Simulation summary

Ta(NH)I adsorbed on (101̄1)-oriented ε-TaN terminated by nitrogen atoms was studied in rev-vdW-DF2, where its shortest bond from adsorbate Ta to surface N equals 2.06 Å, its shortest bond from adsorbate Ta to surface Ta equals 2.77 Å, its shortest bond from adsorbate N to surface Ta equals 2.15 Å, its Ta-I bond length within the adsorbate equals 2.68 Å, its Ta-N bond length within the adsorbate equals 2.03 Å and its N-H bond length within the adsorbate equals 1.03 Å.